DFT results

* Sc3InB4 (Pmmm): hybrid DFT (HSE06) density of states within about 0.2 eV of the Fermi level 0.283 states/eV per atom, shear modulus (Hill average) 119.9 GPa, Young's modulus (Hill average) 277.5 GPa, Poisson's ratio (Hill average) 0.157, longitudinal speed of sound in a polycrystal 7.877 km/s, transverse speed of sound in a polycrystal 5.023 km/s